DFT results

| Formula | Space group | Case | Method | Remark | Result |
|---|---|---|---|---|---|
| TiPdCdZn | Pmm2 | - | rSCAN | doubtful: the average over energy may be far from the value at the Fermi level itself, and can even change the other way | electronic density of states near the Fermi level (within about 0.4 eV) 0.663 states/eV per atom |
| EuTl₂ | P6₃/mmc, no. 194 | - | DFT (LDA) | doubtful | electronic density of states near the Fermi level (within about 0.4 eV) 1.043 states/eV per atom; degree of spin polarisation around EF 70.97 % |
| RuCoZnSi | F-43m | - | DFT (LDA) | - | electronic density of states near the Fermi level (within about 0.4 eV) 0.443 states/eV per atom |
| PdPtAu₂ | P6̄m2, no. 187 | 4 + 4 superlattice | AM05 | - | electronic density of states near the Fermi level (within about 0.4 eV) 0.613 states/eV per atom |
| Re₆GaIr | P4/mmm, no. 123 | 1 + 1 superlattice | DFT-PBE | - | electronic density of states near the Fermi level (within about 0.4 eV) 0.974 states/eV per atom |
| Hf₃ZrC₂N₂ | Pm, no. 6 | - | DFT-PBE | - | electronic density of states near the Fermi level (within about 0.4 eV) 0.234 states/eV per atom |
| RuSi₂ | Fm3̄m, no. 225 | - | DFT (LDA) | - | electronic density of states near the Fermi level (within about 0.4 eV) 0.639 states/eV per atom |
| NbMoTiVSi₄ | Pmm2, no. 25 | 2 + 2 superlattice | DFT-PBE | - | electronic density of states near the Fermi level (within about 0.4 eV) 0.584 states/eV per atom |
| Ni₃Ga | Pm3̄m, no. 221 | - | r2SCAN+rVV10 | - | electronic density of states near the Fermi level (within about 0.4 eV) 0.687 states/eV per atom; degree of spin polarisation around EF -53.17 %; largest local spin magnetic moment μ_spin 0.365 Bohr magnetons |
| MoW₃ | R3̄m, no. 166 | - | WC | - | electronic density of states near the Fermi level (within about 0.4 eV) 0.518 states/eV per atom |
| NbMoSe₄ | Cm, no. 8 | - | GFN1-xTB (tight binding) | - | electronic density of states near the Fermi level (within about 0.4 eV) 0.569 states/eV per atom; shear modulus (VRH average) 26.69 GPa; VRH-averaged elastic modulus E 69.72 GPa; highest zone-center phonon frequency of the computed cell 281.7 1/cm; isotropic Poisson ratio (VRH) 0.306 |
| MoSiC₂ | P6₃mc, no. 186 | - | LAK | - | electronic density of states near the Fermi level (within about 0.4 eV) 0.390 states/eV per atom |
| AgPb | P4/mmm, no. 123 | 1 + 1 superlattice | DFT (LDA) | - | electronic density of states near the Fermi level (within about 0.4 eV) 0.340 states/eV per atom; intraband plasma frequency ωp (isotropic average) 7.884 eV; unscreened plasma energy in the basal plane 7.840 eV; ωp ∥ c 7.970 eV; direction-averaged ρλ 10.53 10⁻¹⁶ Ω m²; in-plane ρλ product 10.69 10⁻¹⁶ Ω m² |
| NbMoNi6 | Pmm2 | 1 + 1 superlattice | DFT-PBEsol | - | electronic density of states near the Fermi level (within about 0.4 eV) 0.772 states/eV per atom |
| CoNiCu₂ | P3m1, no. 156 | - | DFT-PBE | - | electronic density of states near the Fermi level (within about 0.4 eV) 0.896 states/eV per atom; degree of spin polarisation around EF -58.80 %; largest local spin magnetic moment μ_spin 1.663 Bohr magnetons |
| Fe₄Co₂AgAu | Pmmm, no. 47 | 1 + 1 superlattice | DFT (r2SCAN) | - | electronic density of states near the Fermi level (within about 0.4 eV) 0.638 states/eV per atom; degree of spin polarisation around EF -57.93 %; largest local spin magnetic moment μ_spin 2.993 Bohr magnetons |
| FePt₂Ni | Pmmm, no. 47 | - | DFT (LDA) | - | electronic density of states near the Fermi level (within about 0.4 eV) 1.210 states/eV per atom; degree of spin polarisation around EF -8.60 %; largest local spin magnetic moment μ_spin 2.781 Bohr magnetons |
| TiSe | Pnma, no. 62 | - | LAK | doubtful: the average over energy may be far from the value at the Fermi level itself, and can even change the other way | electronic density of states near the Fermi level (within about 0.4 eV) 0.520 states/eV per atom |
| WMoCo6 | P-6m2 | - | DFT-PBE | - | electronic density of states near the Fermi level (within about 0.4 eV) 0.893 states/eV per atom; degree of spin polarisation around EF -5.18 %; largest local spin magnetic moment μ_spin 0.383 Bohr magnetons |
| Eu₂SeTe | P4/mmm, no. 123 | - | r2SCAN+rVV10 | - | electronic density of states near the Fermi level (within about 0.4 eV) 0.714 states/eV per atom; degree of spin polarisation around EF 82.61 %; largest local spin magnetic moment μ_spin 6.533 Bohr magnetons |
| Au₃CuSn₄ | P2/m, no. 10 | - | LDA (VWN) | - | electronic density of states near the Fermi level (within about 0.4 eV) 0.356 states/eV per atom |
| AgCu₃Ni₂AlSn | Pmm2, no. 25 | 2 + 2 superlattice | DFT-PBEsol | - | electronic density of states near the Fermi level (within about 0.4 eV) 0.452 states/eV per atom |
| CoNi2Cu | P3m1 | - | DFT-PBEsol | - | electronic density of states near the Fermi level (within about 0.4 eV) 1.179 states/eV per atom; degree of spin polarisation around EF -61.58 %; largest local spin magnetic moment μ_spin 1.642 Bohr magnetons |
| Ir₂Pd₃ | Immm, no. 71 | - | DFT (LDA) | - | electronic density of states near the Fermi level (within about 0.4 eV) 1.361 states/eV per atom |